Compound & Symmetry & Case & Theory & Remark & E$_{bind}$ for the most energetically favourable geometry found (positive if bound) [eV] \\
\hline
cubic Mo & Im$\bar{3}$m & interstitial O paired with Ru substituting for Mo, 108-atom host supercell & DFT (r2SCAN) & not checked against measurements; the interaction reaches far, so further shells and periodic images may matter & 0.248 \\
hexagonal Ru & P6$_{3}$/mmc & defect pair of titanium and off-center fluorine, each replacing one ruthenium atom,, 96-atom host supercell & RPBE on rescaled r²SCAN geometries & the same calculation in r2SCAN missed its lab check on indium's pairs in Cu and Ag; may include binding to the vacancy beside F; the interaction reaches far, so further shells and periodic images may matter & 0.907 \\